At the DFT (LDA) level, a neutral aluminum vacancy (site 1 of 4) in ordered AlSe0.75S0.25 (space group No. 156) (32-atom cell, from the pure elements) (remark: doubtful: it includes the strain energy of another functional's geometry) shows a formation energy of 2.78 eV. According to DFT-PBE, a neutral Te interstitial in marcasite FeTe2 (space group Pnnm) (24-atom cell, Fe-rich) has a formation energy of 6.31 eV. At the DFT-PBEsol level, a neutral indium vacancy in ordered Sc0.75In0.25N (space group No. 139) (32-atom cell, from the pure elements) shows a formation energy of 4.65 eV. At the DFT-PBEsol level, a neutral sulfur vacancy in PdSeS (space group No. 19) (24-atom cell, from the pure elements) shows a formation energy of 1.76 eV. At the MACE-MPA-0 (machine-learned potential) level, a neutral silicon vacancy (site 1 of 3) in HfSiC2 (space group No. 156) (36-atom cell, from the pure elements) shows a formation energy of 5.09 eV. According to TPSS, a neutral Cu interstitial in AuCuO (space group Cmme) (24-atom cell, from the pure elements) (remark: doubtful: it includes the strain energy of another functional's geometry) has a formation energy of 1.25 eV. At the DFT-PBEsol level, a neutral arsenic vacancy in AlGa2P2As (space group No. 156) (24-atom cell, from the pure elements) (remark: doubtful) shows a formation energy of 3.52 eV. At the DFT-PBE level, a neutral Li interstitial in Na5LiF6 (space group P-3m1) (36-atom cell, from the pure elements) shows a formation energy of 1.92 eV. At the PET-OMat-S (machine-learned potential) level, a neutral In-on-Al antisite in ZnInAlO4 (space group R3m) (49-atom cell, from the pure elements) shows a formation energy of 3.78 eV. According to SCAN, a neutral interstitial hydrogen atom in Au2La (space group No. 74) (24-atom cell, La-rich) (remark: doubtful: it includes the strain energy of another functional's geometry) has a formation energy of 0.20 eV. According to rev-vdW-DF2, a neutral Sb interstitial in GeBiSb3Te7 (space group P3m1) (36-atom cell, from the pure elements) has a formation energy of 2.24 eV. According to DFT-r2SCAN, a neutral cobalt vacancy (next to 8 Co) in AlCo2 (space group No. 164) (36-atom cell, Al-rich) (remark: doubtful: it includes the strain energy of another functional's geometry) has a formation energy of 2.03 eV. At the DFT-PBE level, a neutral interstitial hydrogen atom in Al5BP6 (space group No. 8) (36-atom cell, from the pure elements) shows a formation energy of 0.23 eV. At the optB88-vdW level, a neutral bromine-on-platinum antisite defect in PtPBr (space group No. 156) (27-atom cell, from the pure elements) (remark: doubtful: it includes the strain energy of another functional's geometry) shows a formation energy of 1.20 eV. According to PET-OMat-S (machine-learned potential), a neutral selenium vacancy (site 3 of 5) in Sn3Pb5Se8 (space group No. 10) (32-atom cell, from the pure elements) has a formation energy of 2.09 eV. According to PET-OMat-S (machine-learned potential), a neutral silicon vacancy (site 4 of 6) in Si6Ge5Sn (space group No. 156) (36-atom cell, from the pure elements) has a formation energy of 2.92 eV. At the rSCAN level, a neutral chromium interstitial in corundum-type Cr2O3 (40-atom cell, Cr-rich) (remark: doubtful: it includes the strain energy of another functional's geometry) shows a formation energy of 5.27 eV. According to PET-OMAD-S (machine-learned potential), a neutral magnesium vacancy (next to 12 Cu and 4 Mg) in ordered Mg0.75Cd0.25Cu2 (space group No. 115) (24-atom cell, from the pure elements) has a formation energy of 1.75 eV. According to MACE-MPA-0 (machine-learned potential), a neutral silicon vacancy (4-fold site) in SiC (space group No. 12) (48-atom cell, Si-rich) has a formation energy of 1.32 eV. At the SCAN level, a neutral tantalum interstitial in NbTaC (space group No. 156) (27-atom cell, from the pure elements) (remark: doubtful: it includes the strain energy of another functional's geometry) shows a formation energy of 7.93 eV. At the PET-OMAD-S (machine-learned potential) level, a neutral silicon-on-iridium antisite defect in Ni3IrSi4 (space group No. 6) (32-atom cell, from the pure elements) shows a formation energy of 2.44 eV. According to DFT-PBEsol, a neutral tantalum vacancy (site 2 of 3) in Ta2HfC3 (space group No. 10) (24-atom cell, from the pure elements) has a formation energy of 5.50 eV. At the RPBE level, a neutral scandium interstitial in cubic Sc2O3 (space group No. 206) (40-atom cell, Sc-rich) (remark: doubtful: it includes the strain energy of another functional's geometry) shows a formation energy of 4.63 eV. At the DFT (LDA) level, a neutral interstitial hydrogen atom in ordered ScIn0.5Al0.5O3 (space group No. 146) (40-atom cell, from the pure elements) (remark: doubtful: it includes the strain energy of another functional's geometry) shows a formation energy of 1.65 eV. At the PET-OMat-S (machine-learned potential) level, a neutral Al vacancy (site 1 of 2) in InGaAl2N4 (space group I-4) (32-atom cell, from the pure elements) shows a formation energy of 9.08 eV. At the PET-OMat-S (machine-learned potential) level, a neutral interstitial nitrogen atom in FeSi-type AlPt (32-atom cell, from the pure elements) shows a formation energy of 2.51 eV. According to PET-OMat-S (machine-learned potential), a neutral manganese-on-silicon antisite defect in Mn2MoSi (space group No. 225) (32-atom cell, from the pure elements) has a formation energy of 1.23 eV. According to DFT-PBE, a neutral aluminum vacancy in ReO3-type AlF3 (32-atom cell, Al-rich) has a formation energy of 17.55 eV. According to DFT-r2SCAN, a neutral antimony vacancy in skutterudite CoSb3 (32-atom cell, Co-rich) has a formation energy of 2.69 eV. According to PET-OMat-S (machine-learned potential), a neutral Ti-on-Hf antisite in HfTiN (space group Cmmm) (24-atom cell, from the pure elements) has a formation energy of 0.11 eV. At the DFT-PBEsol level, a neutral gallium-on-gold antisite defect (next to 8 Ga) in ordered AuGa1.75Al0.25 (space group No. 38) (24-atom cell, from the pure elements) shows a formation energy of 0.79 eV. At the DFT-PBE level, a neutral N vacancy (site 5 of 6) in In5AlN6 (space group P3m1) (36-atom cell, from the pure elements) (remark: doubtful) shows a formation energy of 1.31 eV.